[r2SCAN meta-GGA] aluminum vanadate (space group P6_422), no spin: density ρ = 2.31 g/cc, atomisation energy per atom = 6.08 eV atom⁻¹